DFT results

YZr$_4$N$_4$ in I4/m, No. 87, (001) surface plane, 4.5 Å thin film by WC → density of states N(E) averaged over approximately E$_F$ ± 0.2 eV 0.385 states/eV per atom
WRu2Zn in P4/mmm, (110) surface, 6.5 Å film by vdW-DF3-opt1 → density of states N(E) averaged over approximately E$_F$ ± 0.2 eV 0.974 states/eV per atom